DFT results

Compound  Space group  System  Theory  Result  measured
Ba11SrZn12Ga4  P1  -  r2SCAN meta-GGA  lattice constant a 6.185 Å; lattice constant b 9.531 Å; lattice constant c 15.15 Å  -
Cu2CdGeS2Te2  Fmm2  -  r2SCAN meta-GGA  lattice constant a 8.241 Å; lattice constant b 8.285 Å; lattice constant c 11.23 Å  -
Ba2Pd3AgIn4  C222  Cd substituting for In (site 2 of 3), 1 in 12  r2SCAN meta-GGA  lattice constant a 6.943 Å; lattice constant b 6.924 Å; lattice constant c 10.50 Å; mean distance from the doped site to its 4 nearest neighbours 2.792 Å; change in volume per atom -0.049 %  -
Mg5ZnO6  P4/mmm  Zn-site In (In(Zn)), substituted fraction x = 1/4  r2SCAN meta-GGA  lattice constant a 3.006 Å; lattice constant c 12.81 Å; mean distance from the doped site to its 6 nearest neighbours 2.209 Å; change in volume per atom 2.947 %  -
trivanadium tetrasulfide  P63/m  S-site C (C(S)) (4-fold site), substituted fraction x = 1/16  r2SCAN meta-GGA  lattice constant a 9.021 Å; lattice constant c 3.234 Å; mean distance from the doped site to its 4 nearest neighbours 2.101 Å; change in volume per atom -0.927 %  -
ThTa2O7  C2/m  O-site F (F(O)) (site 1 of 7), substituted fraction x = 1/28  r2SCAN meta-GGA  lattice constant a 15.48 Å; lattice constant b 3.914 Å; lattice constant c 8.366 Å; mean distance from the doped site to its 2 nearest neighbours 2.053 Å; change in volume per atom 0.883 %  -
SC16 gallium arsenide  Pa-3  -  r2SCAN meta-GGA  lattice constant a 6.961 Å; density 5.696 g/cm³; mean distance to the nearest neighbour 2.415 Å; shortest distance between two atoms 2.415 Å  GaAs (zincblende, F-43m): density 5.32 g/cm³ (300 K)
GeSi7  Pmm2  Si-site B (B(Si)) (site 2 of 5), substituted fraction x = 1/28  r2SCAN meta-GGA  lattice constant a 6.323 Å; lattice constant b 7.620 Å; lattice constant c 6.590 Å; mean distance from the doped site to its 4 nearest neighbours 2.067 Å; change in volume per atom -2.915 %  -